DFT results

crystal	space group	method	result
TaSeS	R3m	r2SCAN+rVV10	field gradient Vzz (S) -2.74 ×10²¹ V/m²; field gradient's asymmetry (S) 0.00; quadrupole coupling size (S) 4.59 MHz; highest NQR line (S) 2.30 MHz
MgCo4Si6	I-42m	DFT (r2SCAN)	elastic constant (C11) 323 GPa; elastic constant (C12) 81.1 GPa; elastic constant (C13) 87.8 GPa; elastic constant (C33) 350 GPa; elastic constant (C44) 114 GPa; elastic constant (C66) 39.7 GPa
ScZrNS	R3m	DFT (r2SCAN)	absorption of a small sphere in water (400 to 700 nm) 24 μm²/μm³; absorption of a small sphere in water (700 to 1350 nm) 6.2 μm²/μm³
Cr2CoC	Pnma	DFT (r2SCAN)	net moment 0.00 μB per atom
Ti5Ru6In	Immm	DFT (r2SCAN)	permittivity at 633 nm (ε1) 22; permittivity at 633 nm (ε2) 34
Zr8Te2S	C2/m	DFT (r2SCAN)	permittivity at 633 nm (ε1) 1.8; permittivity at 633 nm (ε2) 21
C26H31N3O6	P1	r2SCAN+rVV10 shifted to the HSE06 gap	onset of direct absorption at 1 per μm 3.97 eV; calculated onset above band gap 0.06 eV; onset of direct absorption at 10 per μm 3.97 eV; direct absorption at 589 nm 0.00 per μm; efficiency of an ideal solar cell 0.5 μm thick by direct absorption 0.0 %
PdCuZn3	Pnma	DFT (r2SCAN)	energy of formation -0.30 eV per atom
C10H15N5O4	P21	hybrid DFT (HSE06)	calculated band gap 4.27 eV
Ba4N12Te	R-3	DFT (r2SCAN)	electrons per atom (filled shells, Te 5p) 5.3; band centre from the Fermi level (filled shells, Te 5p) -2.35 eV
La2Co2SnC	Immm	DFT (r2SCAN)	calculated band gap 0.00 eV
SrAg2Ga6	Immm	DFT (r2SCAN)	unscreened plasma energy of free electrons 4.71 eV; least unscreened plasma energy over polarisations 4.37 eV; lowest plasmon 12.68 eV; plasmonic quality −ε1/ε2 at 633 nm 0.06; sunlight absorbed by an opaque piece 39 %; daylight through a 10 nm film 15 %
Y3IrAg2In3	P-62m	DFT (r2SCAN)	shear modulus 34.3 GPa; Young's modulus 90.8 GPa; Poisson ratio 0.32; density 8.30 g/cm³; hydrostatic bulk modulus 85.1 GPa; universal anisotropy index 0.67
Nb5In	Cmmm	DFT (r2SCAN)	states at the Fermi level 0.78 per eV per atom
CoRh2Pt6	Fmmm	DFT (r2SCAN)	states at Fermi level with spin-orbit coupling 0.96 per eV per atom; cohesive energy with spin-orbit coupling 5.19 eV/atom
CeScO2Se	P4mm	hybrid DFT (HSE06)	calculated band gap 3.21 eV